compound; symmetry; case; theory; remark; result
SrBiS2F; P4/nmm; Cl on S's site, site 2c at 0.25 0.25 0.81; HSE06; "further charges may be stable; By its imaginary polar vibration the perfect crystal would distort at 0 K, and these numbers are for the undistorted form"; "transition level ε(0/1+) measured from the VBM 1.22 eV; transition level ε(0/1+) measured down from the CBM 0.00 eV"
2H-CuAlO₂; P6₃/mmc, no. 194; native O interstitial; r²SCAN with HSE06 band edges; further charges may be stable; "transition level ε(1−/0) measured from the VBM 2.11 eV; transition level ε(1−/0) measured down from the CBM 1.39 eV; transition level ε(2−/1−) measured from the VBM 2.53 eV; transition level ε(2−/1−) measured down from the CBM 0.96 eV"
AsS; Pbcn; P on S's site, site 8d at 0.12 0.07 0.67; DD-RSH-CAM; -; "transition level ε(1−/1+) measured from the VBM 0.26 eV; transition level ε(1−/1+) measured down from the CBM 1.01 eV"
beta-Si₃N₄; P6₃/m, no. 176; complex formed by a P-for-Si substitution and a Ge-for-Si substitution; PBE0; "Ge_Si–P_Si(-3) has rearranged away from the named sites; some electrons of Ge_Si–P_Si(-3) may be the host's own; Ge_Si–P_Si(-5) has rearranged away from the named sites; some electrons of Ge_Si–P_Si(-5) may be the host's own; Ge_Si–P_Si(-5) may not be converged"; transition level ε(5−/3−) measured from the VBM 5.97 eV
Ba₄In₂Te₂Se₅; P4/mbm, no. 127; K-for-Ba substitution, Wyckoff position 4e at (0, 0, 0.29); r²SCAN+rVV10 with HSE06 band edges; further charges may be stable; "transition level ε(1−/0) measured from the VBM 0.49 eV; transition level ε(1−/0) measured down from the CBM 2.18 eV"
LaPS₄; I4₁/acd, no. 142; Zr-for-La substitution, crystallographic site 8a located at 0, 0.25, 0.38; r²SCAN+rVV10 with HSE06 band edges; -; "transition level ε(0/1+) measured from the VBM 2.40 eV; transition level ε(0/1+) measured down from the CBM 1.13 eV; transition level ε(1−/0) measured from the VBM 2.71 eV; transition level ε(1−/0) measured down from the CBM 0.82 eV; transition level ε(3−/1−) measured from the VBM 3.20 eV; transition level ε(3−/1−) measured down from the CBM 0.34 eV"
cation-ordered rock-salt Li₃NbO₄; -; W-for-Nb substitution; HSE06; -; "transition level ε(0/1+) measured from the VBM 4.33 eV; transition level ε(0/1+) measured down from the CBM 1.32 eV; transition level ε(1−/0) measured from the VBM 4.86 eV; transition level ε(1−/0) measured down from the CBM 0.78 eV"
Cs₃LiTi₇O₁₆; P1, no. 1; native Cs interstitial; HSE06; further charges may be stable; "transition level ε(0/1+) measured from the VBM 3.81 eV; transition level ε(0/1+) measured down from the CBM 0.75 eV"